DFT results

Within HISS, C on O's site with added H near the interface of amorphous Al2O3 on amorphous InGa3Zn2O8 (1.0 Å into the amorphous InGa3Zn2O8 from interface 1) (remark: one site in one model; a metastable level in HSE06; the passivant doesn't stay bonded at the defect; includes a wider rearrangement of the stack; an unsure charge correction; its depth differs with its charge; the same calculation in HSE06 missed its lab check) is found to have a Fermi level above the amorphous InGa₃Zn₂O₈ VBM at which charge states +6 and +5 have equal formation energy of 2.06 eV.